[HSE] C18H26N4NiO4 (P-1): calculated E_g^dir = 4.55 eV
[HSE] K2UNp2Se6 (C2/m): calculated E_g^dir = 1.99 eV